At the HSE06-D3(BJ)//r2SCAN+rVV10 with a CCSD(T) cluster correction level, the reaction Si2H6(g) → SiH3* + SiH3* (dissociative adsorption) at the two atoms of one dimer (bare Si and bare Si) on otherwise Cl-terminated Si(001)-(2×1) (2.36 nm² supercell) (remark: not checked against measurements) shows a pre-reaction adsorption energy, negative when bound of -0.67 eV and a reaction energy relative to the separated reactants of -2.77 eV.